Calculated properties

compound  symmetry  theory  remark  E_f [eV atom⁻¹]  experimental value
Hf4AuZn  Cmmm  PBEsol  -  -0.31  -
tetragonal NbNO  I4_1md  PBEsol  -  -1.75  -
tetragonal ordered Mg0.5Cd0.5GeAs2  I-4  PET-OMat-S (machine-learned potential)  -  -0.17  -
cubic PbCl2  Fm-3m  PBEsol  -  -1.18  PbCl2 (orthorhombic, Pnma): formation enthalpy -359 kJ/mol
orthorhombic GaAlPBi  Pmm2  BLYP  -  -0.29  -
monoclinic ordered Ba0.5Sr0.5LaI5  C2  PBEsol  -  -1.81  -
Ba2Hg3Ga  Pmm2  r2SCAN  -  -0.55  -
orthorhombic ZrPdGeSi  Pmn2_1  PET-MAD-S 1.6 (machine-learned potential)  -  -0.56  -
LuCuOTe  P4/nmm  r2SCAN+D3(BJ)-ATM  -  -1.97  -
tetragonal Au2CdSiTe4  I-4  PBEsol  -  -0.07  -
MgInNO  Pmc21  r2SCAN  -  -1.30  -
Ge2BiAsTe5  Cm  HSE06  -  -0.03  -
tetragonal NiCuIn4  I422  r2SCAN  -  -0.08  -
tetragonal LiSr2AgO4  P4/mmm  optB86b-vdW  -  -2.05  -
rhombohedral ordered AlTe0.5Se0.5  R3m  r2SCAN+D3(BJ)  -  -0.58  -
MgCu2SiS3Se  Cm  r2SCAN  -  -0.80  -
cubic TiNiPtAl  F-43m  SCAN  doubtful: it includes the strain energy of another functional's geometry  -1.01  -
orthorhombic NbAuZn  Cmcm  PBEsol  -  0.01  -
tetragonal TaNbPdNi  P4mm  RPA@r2SCAN  -  -0.27  -
orthorhombic Al3TaO7  C222_1  MACE-MPA-0 (machine-learned potential)  -  -2.74  -
BaAgGa3  I-4m2  AM05  -  -0.39  -
VRuF6  R-3  PBEsol  -  -2.20  -
monoclinic ZrTaAlC  Cm  rev-vdW-DF2  doubtful: it includes the strain energy of another functional's geometry  -0.63  -
monoclinic InZnAs2  P2/m  PET-OMat-S (machine-learned potential)  -  0.05  -